Computed values

PBEsol on r2SCAN+rVV10 geometries predicts that an unsupported 8-cation-layer (101) slab cleaved from ferroelectric o-HfO₂ (Pca21) (polar c axis, coverage of 1 H₂O per 36 Å² on each face) (remark: not checked against measurements; includes the effect of the field from its faces' net charge; it may have no barrier to the lower form; only metastable) has a surface excess energy per unit area relative to the parent crystal and gaseous H₂O at 0 K, averaged over both sides of 0.949 J/m² and an energy above the monoclinic bulk (space group P21/c), with H₂O referenced to the free molecule at 0 K of 329.5 meV per cation.

r2SCAN+rVV10 predicts that a free-standing (101) film of 8 cation layers cut from polar orthorhombic (Pca21) ZrO2 (polar axis c, with 1 × (O²⁻ added on the positive face and O²⁻ taken off on the negative face) per 37 Å² cell) (remark: not checked against measurements; includes the effect of the field from its faces' net charge) has a slab energy in excess of the bulk crystal divided by the total area of both surfaces of 1.979 J/m², a total energy relative to the bulk m-phase (P21/c) of 607.4 meV per cation and an energy change relative to the bare film per pair of surface charges added (negative = favorable) of -0.757 eV.

r2SCAN on r2SCAN+rVV10 geometries predicts that a free-standing (001) film of 6 cation layers cut from polar orthorhombic (Pca21) Hf0.5Zr0.5O2 (polar axis c, Hf and Zr in alternate planes, at +1.5% biaxial strain, bare, faces named by its polarization as cut) (remark: not checked against measurements; the film left that phase as it relaxed, and what it became depends on the search) has a (E_slab − N·E_bulk)/(2A), with E_bulk at the same strain as the slab of 1.614 J/m², a total energy minus that of the strain-free bulk P21/c structure of 527.5 meV per cation and a difference in vacuum energy level, positively poled face minus negatively poled face of 0.00 eV.